Computed values

When the Nb_i defect in c-Si (charge 0, spin 1/2, about C3v symmetry, nucleus: Si with 4 Si at 2.35 to 2.48 Å and 1 Nb at 2.74 Å, 2.74 Å from the atom with the most spin, mean of 3 alike) is calculated with DD-PBE0 on HSE06 geometries (remark: sensitive to the k-mesh), the integrated spin magnetization in the atom's Voronoi volume is 0.069 electrons.